Simulation summary

r2SCAN+U+rVV10 run on TiCrF8 (space group P-1) finished: density = 3.49 g/cm³, decomposition energy ΔEd (compound minus competing phases) = 1 meV/atom
r2SCAN+rVV10 run on AgLuCaTe3 (space group Pnma) finished: density = 6.84 g/cm³, decomposition energy ΔEd (compound minus competing phases) = 40 meV/atom, cohesive energy Ec = 4.18 eV atom⁻¹
r2SCAN+rVV10 run on CoRhZrTe6 (space group Cm) finished: density = 7.19 g/cm³, decomposition energy ΔEd (compound minus competing phases) = 127 meV/atom, cohesive energy Ec = 3.98 eV atom⁻¹, electronic DOS g(EF) = 0.39 per eV per atom
r²SCAN run on MgYLaO4 (space group Cmcm) finished: density = 5.82 g/cm³, cohesive energy Ec = 6.44 eV atom⁻¹
r2SCAN+rVV10 run on Ag2Nb2S5 (space group Pnma) finished: density = 5.59 g/cm³, decomposition energy ΔEd (compound minus competing phases) = 7 meV/atom, cohesive energy Ec = 4.78 eV atom⁻¹
r²SCAN run on Mn3Ni2O8 (space group P43212) finished: density = 5.11 g/cm³, decomposition energy ΔEd (compound minus competing phases) = 109 meV/atom, cohesive energy Ec = 4.91 eV atom⁻¹
r2SCAN+D4 run on Zn4GeSb4 (space group P-43m) finished: density = 5.79 g/cm³, decomposition energy ΔEd (compound minus competing phases) = 143 meV/atom, electronic DOS g(EF) = 0.30 per eV per atom
r²SCAN run on FeN (space group P42/mnm) finished: density = 5.01 g/cm³, decomposition energy ΔEd (compound minus competing phases) = 59 meV/atom, cohesive energy Ec = 4.82 eV atom⁻¹
r2SCAN+rVV10 run on In2CuLiTe4 (space group Pc) finished: density = 5.40 g/cm³, decomposition energy ΔEd (compound minus competing phases) = 11 meV/atom, cohesive energy Ec = 3.16 eV atom⁻¹
r2SCAN+rVV10 run on SnBaNa2Te4 (space group I-42m) finished: density = 4.65 g/cm³, decomposition energy ΔEd (compound minus competing phases) = 11 meV/atom, cohesive energy Ec = 3.29 eV atom⁻¹
r²SCAN run on LaO2 (space group Cmcm) finished: density = 6.71 g/cm³, decomposition energy ΔEd (compound minus competing phases) = 324 meV/atom, cohesive energy Ec = 6.02 eV atom⁻¹
r²SCAN run on ScSrO (space group P2/m) finished: density = 2.96 g/cm³, decomposition energy ΔEd (compound minus competing phases) = 135 meV/atom, cohesive energy Ec = 4.90 eV atom⁻¹
r²SCAN run on Fe3Mn5C4 (space group Amm2) finished: density = 7.00 g/cm³, decomposition energy ΔEd (compound minus competing phases) = 285 meV/atom, cohesive energy Ec = 4.81 eV atom⁻¹, electronic DOS g(EF) = 0.36 per eV per atom
r2SCAN+U+rVV10 run on BiCoMn2O6 (space group P21/c) finished: density = 7.20 g/cm³, decomposition energy ΔEd (compound minus competing phases) = 36 meV/atom, electronic DOS g(EF) = 0.03 per eV per atom
r²SCAN run on GeW2O7 (space group P-1) finished: density = 7.07 g/cm³, decomposition energy ΔEd (compound minus competing phases) = 66 meV/atom, cohesive energy Ec = 6.04 eV atom⁻¹
r²SCAN run on Mo5Y (space group P21/c) finished: density = 8.68 g/cm³, decomposition energy ΔEd (compound minus competing phases) = 55 meV/atom, cohesive energy Ec = 5.32 eV atom⁻¹, electronic DOS g(EF) = 0.69 per eV per atom
r²SCAN run on Cr11Ta4Ti2Si (space group P-3m1) finished: density = 9.71 g/cm³, decomposition energy ΔEd (compound minus competing phases) = 71 meV/atom, cohesive energy Ec = 4.73 eV atom⁻¹, electronic DOS g(EF) = 0.45 per eV per atom
r2SCAN+rVV10 run on Mn7As3 (space group P4) finished: density = 6.67 g/cm³, decomposition energy ΔEd (compound minus competing phases) = 44 meV/atom, cohesive energy Ec = 3.64 eV atom⁻¹, electronic DOS g(EF) = 0.45 per eV per atom
r²SCAN run on ReIr7 (space group P4/mmm) finished: density = 22.34 g/cm³, cohesive energy Ec = 7.25 eV atom⁻¹, electronic DOS g(EF) = 0.822 per eV per atom
r²SCAN run on Ru2SrO6 (space group P-31m) finished: density = 5.18 g/cm³, cohesive energy Ec = 5.16 eV atom⁻¹
r2SCAN+rVV10 run on ZrGaBiO5 (space group P21/c) finished: density = 7.32 g/cm³, decomposition energy ΔEd (compound minus competing phases) = 17 meV/atom, cohesive energy Ec = 5.73 eV atom⁻¹
r²SCAN run on Sc2FeRh4SiB2 (space group P4/mbm) finished: density = 8.17 g/cm³, decomposition energy ΔEd (compound minus competing phases) = -4 meV/atom, cohesive energy Ec = 6.04 eV atom⁻¹, electronic DOS g(EF) = 0.17 per eV per atom
r2SCAN+rVV10 run on AlCrO4F (space group Pnna) finished: density = 2.56 g/cm³, decomposition energy ΔEd (compound minus competing phases) = 18 meV/atom, cohesive energy Ec = 5.32 eV atom⁻¹
r2SCAN+rVV10 run on GeTaWS7 (space group P2/m) finished: density = 5.30 g/cm³, decomposition energy ΔEd (compound minus competing phases) = 69 meV/atom, cohesive energy Ec = 4.94 eV atom⁻¹, electronic DOS g(EF) = 0.09 per eV per atom
r2SCAN+U run on GaScMgO4 (space group P2/c) finished: density = 4.34 g/cm³
r²SCAN run on Al2Sr3As4 (space group C2/c) finished: density = 4.22 g/cm³, decomposition energy ΔEd (compound minus competing phases) = -39 meV/atom, cohesive energy Ec = 3.84 eV atom⁻¹; vs expt.: density = 4.259 g/cm³ (monoclinic, 200 K, from X-ray cell)
r2SCAN+rVV10 run on WOI2 (space group C2/m) finished: density = 6.60 g/cm³, decomposition energy ΔEd (compound minus competing phases) = 62 meV/atom, cohesive energy Ec = 4.41 eV atom⁻¹
r2SCAN+rVV10 run on Y2TaPdS6 (space group P-1) finished: density = 4.90 g/cm³, decomposition energy ΔEd (compound minus competing phases) = 107 meV/atom, cohesive energy Ec = 5.56 eV atom⁻¹, electronic DOS g(EF) = 0.47 per eV per atom
r²SCAN run on TiAu2Si (space group P4/nmm) finished: density = 11.66 g/cm³, decomposition energy ΔEd (compound minus competing phases) = 88 meV/atom, cohesive energy Ec = 4.36 eV atom⁻¹, electronic DOS g(EF) = 0.33 per eV per atom
r²SCAN run on Al3NiGe3 (space group P-3m1) finished: density = 4.45 g/cm³, decomposition energy ΔEd (compound minus competing phases) = 101 meV/atom, cohesive energy Ec = 4.00 eV atom⁻¹, electronic DOS g(EF) = 0.26 per eV per atom
r²SCAN run on AgScMoO5 (space group C2/c) finished: density = 4.72 g/cm³, decomposition energy ΔEd (compound minus competing phases) = 86 meV/atom, cohesive energy Ec = 5.58 eV atom⁻¹
r²SCAN run on RuLaSiO5 (space group P21), non-spin-polarized finished: density = 6.04 g/cm³, cohesive energy Ec = 6.26 eV atom⁻¹